Calculated properties

formula & space group & system & method & calculated energy band gap [eV] \\
\hline
KMg2Cd2As3(11-20) surface & R-3m & 8.8 Å slab & SOGGA & 0.95 \\
SrAu2AgAl2 & P-3m1 & (11-20) surface, 8.8 Å film & TM & 0.00 \\